DFT results

Formula; Symmetry; Functional; Computed electronic band gap [eV]
Ca₂SrTe₃; #71; DFT-PBEsol; 1.44
Sn₃SiGe₄C₈; #42; GW (G0W0@PBE); 1.95